Q: What does RPBE give for a Ge dangling bond (backed by three Ge) near the interface of Al2O3 on Ge(001) (0.6 Å into the Ge from interface 2, the lower (001) face of Ge against Al2O3, total charge 0, reaction: Ge• + H2 → Ge-H + H) (remark: one path at one site in one model; the released atom ends up bonded, not free; an end point may not be fully relaxed; not checked against measurements)?
A: The ΔE‡ (forward) is 1.59 eV.